DFT results

Zr3GeO8 (I-42m), (001)-oriented surface by DFT-r2SCAN → adsorption energy of NH3 on a metal or metalloid ion -1.18 eV
huntite-type erbium iron borate (R32), (10-11)-oriented surface by r2SCAN+U → adsorption energy of NH3 on a metal or metalloid ion -1.56 eV
Ruddlesden-Popper Sr3Cr2O7 (I4/mmm), (001) surface by r2SCAN+U → adsorption energy of NH3 on a metal or metalloid ion -0.55 eV
YMoO3 (Pnma), (121) surface by r2SCAN+U → adsorption energy of NH3 on a metal or metalloid ion -1.65 eV